Calculated properties

Compound, Space group, System, Theory, Result
L12 CrPt3, Pm-3m, "Ca substituting for Cr, 1 in 8", OFR2, density of states within about 0.4 eV of the Fermi level 1.127 states/eV per atom; spin polarisation near the Fermi level 48.11 %; largest spin moment on one atom 2.954 μB
InAl5P3As3, P3m1, "neutral In on the Al site (In_Al) (site 3 of 5), 36-atom cell", HSE06 hybrid DFT, density of states within about 0.4 eV of the Fermi level 0.177 states/eV per atom